Computed values

We ran r2SCAN on an O atom (bonded to 1 In and 2 Ga; 1.83 Å from the defect) at an O vacancy (charge +2; the missing O was bonded to 2 In and 1 Ga; nearest metals Ga at 1.7 Å, In at 2.5 Å, In at 2.7 Å, Zn at 3.1 Å and In at 3.4 Å) in a-InGaZnO$_4$ (low density, 4.75 g/cc) (remark: such values missed their lab check; a learned potential made the glass) and found that its quadrupole coupling C_Q of ¹⁷O is 5.77 MHz and its field-gradient asymmetry η is 0.75.